{"compound": "amorphous In-Ga-Zn oxide (In:Ga:Zn = 2:3:1)", "system": "O atom (neighbours In at 2.08 Å (which has 5 O), Ga at 2.11 Å (5 O), In at 2.14 Å (5 O), Zn at 2.14 Å (4 O); 2.79 Å from the defect) at an O vacancy (charge +2; the missing O was bonded to 1 In, 1 Ga and 1 Zn; nearest metals Zn at 2.3 Å, In at 2.4 Å, Ga at 2.6 Å, In at 3.0 Å and In at 3.2 Å)", "method": "r2SCAN with a full core hole", "remark": "such values missed their lab check; a learned potential made the glass; includes a lasting rearrangement of the glass", "O K-edge absorption onset shift relative to the same atom without the defect [eV]": -0.34, "O K-edge NEXAFS centroid shift referenced to the same atom without the defect [eV]": -0.67}
{"compound": "SiHCl3* → SiHCl2* + Cl* on Si-terminated PtSi(011) (b < a < c) with 5.1 F nm⁻² preadsorbed", "system": "1.58 nm² cell", "method": "optB88-vdW//rev-vdW-DF2", "remark": "the same calculation in rev-vdW-DF2 missed its lab check on clean surfaces' barriers; the clean surface's value is doubtful", "transition-state destabilisation relative to the clean surface, both energies referenced to the gas (positive = less stable) [eV]": 1.26}
{"compound": "fluorinated wurtzite ZnO(10-10), with 11.9 F per nm²", "system": "ligand transfer F* + Htfac → tfac* + HF (tfac = trifluoroacetylacetonate), which hands tfac to a top Zn atom (originally bonded to 4 F and 1 O), 1.34 nm² cell", "method": "RPBE//r2SCAN+rVV10", "remark": "r2SCAN+rVV10 missed its lab check on barriers; a higher saddle may lie on the way; the barrier may be largely the molecule's release from another site; the surface is metastable, as it has a lower form", "intrinsic activation energy (relative to the adsorbed reactant) [eV]": 0.50, "transition state energy with respect to the separated reactants [eV]": 1.17, "reverse activation energy from the adsorbed products [eV]": 0.31, "overall barrier height with desorption, max(Ej − Ei) for state j after state i [eV]": 1.17}
{"compound": "uncharged 180° domain wall in an NbOI2-type monolayer of NbOClBr (Cl above, Br below)", "system": "started within a pair of chains, two walls per 4 cells", "method": "r2SCAN+rVV10", "remark": "not checked against measurements; the wall may be at a saddle, and functionals differ widely", "domain wall formation energy (< 0 when stripe domains are lower in energy) [meV/Å]": 0.93, "wall width w from the largest gradient between rows [Å]": 3.1, "peak polar displacement between the walls normalised to that of the uniformly polarised layer": 1}
{"compound": "bare (110)-oriented niobium surface", "system": "ordered monolayer of the thiol C4H10S (R-SH → RS* + ½ H2, R = butyl)", "method": "optB88-vdW on rev-vdW-DF2 geometries", "remark": "this kind of calculation missed its lab check", "packing density with the lowest energy per molecule among 3.72, 4.34 and 5.21 [molecules/nm²]": 4.34}
{"compound": "CCHCHCHC adsorbed on N-precovered Ir(111) with 3.9 N atoms per nm²", "system": "1.03 nm² cell", "method": "optB88-vdW//rev-vdW-DF2", "remark": "the same calculation in rev-vdW-DF2 missed its lab check on clean surfaces", "formation energy with CH4(g) and H2(g) as reference states [eV]": 5.27, "adsorption energy penalty vs. the clean surface (positive = weaker binding) [eV]": 0.79}
{"compound": "cristobalite-like GeSe2", "space_group": "I-42d, no. 122", "system": "substitutional cadmium impurity at the germanium site", "method": "r2SCAN+rVV10 with HSE06 band edges", "remark": "a further charge may be stable", "most positive thermodynamically stable charge state [e]": 0.00, "q_min (lowest stable charge state) [e]": -2}
{"compound": "bulk ScF3", "space_group": "Pm-3m", "system": "etch reaction ScF3(s) + Hacnac(g) → ScF2(acnac)(g) + HF(g) (acnac = 4-iminopent-2-en-2-olate)", "method": "RPBE//r2SCAN+rVV10", "remark": "only r2SCAN+rVV10 has a lab check's verdict", "overall reaction energy, normalised to the number of atoms removed [eV]": 2.11}
{"compound": "electron-impact ion-pair formation from gas-phase Nb(CF3)Cl4 yielding NbCl4⁺ and CF3⁻", "method": "PBE0-D3(BJ)//ωB97X-D3(BJ)", "remark": "not checked against measurements", "0 K thermochemical threshold energy [eV]": 7.61}
{"compound": "interstitial H defect in the near-interface region of a SiO2/4H-SiC(1-100) stack", "system": "5.6 Å into the 4H-SiC from interface 2, bonded to 1 C at charge +1, bonded to 4 Si at charge -1", "method": "HISS", "remark": "one site in one model; shallow levels aren't counted", "trap charge state in equilibrium with EF at Ev of 4H-SiC [e]": 1, "q at EF = E_CBM (4H-SiC) [e]": -1}
{"compound": "amorphous In-Ga-Zn oxide (In:Ga:Zn = 5:1:6)", "system": "Zn atom (bonded to 4 O; 2.13 Å from the defect) at an O vacancy (charge +2; the missing O was bonded to 2 In and 2 Zn; nearest metals Zn at 2.1 Å, In at 2.2 Å, In at 2.3 Å, Zn at 2.4 Å and Zn at 3.2 Å)", "method": "LAK on r2SCAN geometries", "remark": "such values missed their lab check; a learned potential made the glass", "⁶⁷Zn quadrupolar coupling constant C_Q [MHz]": -18.6}
{"compound": "polar orthorhombic (Pca21) HfO2 with Y on 12.5% of the cation sites and compensating vacancies on 3.12% of the O sites, with the dopants clustered on neighbouring sites", "system": "stress-free, Hf28Y4O62 cell, lowest unconstrained path found for polarization reversal in 32 formula units", "method": "HSE06 on r2SCAN+rVV10 geometries", "computed band gap (at the transition state) [eV]": 5.7}